When one H2O molecule on free-standing monolayer h-BN with a four-atom hole (one N and its three neighbours) whose 6 rim atoms are replaced by O is calculated with RPBE-D3(0) on r2SCAN+rVV10 geometries (remark: r2SCAN+rVV10 missed its lab check on the few such cases measured; partly strain, at r2SCAN+rVV10's lattice constant), the E$_{TS}$ − E$_{sheet}$ − E$_{gas}$ for permeation is 0.72 eV and the penetration barrier relative to the physisorption minimum is 1.10 eV.

When CH$_{4}$/graphene (one molecule, free-standing sheet, one C6 ring missing, 6 rim C replaced by N) is calculated with r2SCAN+rVV10 (remark: r2SCAN+rVV10 missed its lab check on the few such cases measured; the molecule can also react with the sheet), the E$_{TS}$ − E$_{sheet}$ − E$_{gas}$ for permeation is 1.19 eV, the adsorption energy E$_{ads}$ in the physisorbed state (negative when bound) is -0.187 eV and the penetration barrier relative to the physisorption minimum is 1.38 eV.